Calculated properties

## an O vacancy near the interface of SiO2 on the polar faces of 4H-SiC, 0.9 Å into the amorphous SiO2 from interface 1, the Si face, (0001), of 4H-SiC against SiO2, at a site bonded to 2 Si
HISS results
remark: one site in one model; a metastable level in HSE06; the same calculation in HSE06 missed its lab check
+2/+1 CTL referenced to the 4H-SiC VBM: 1.29 eV
+1/0 CTL referenced to the 4H-SiC VBM: 0.06 eV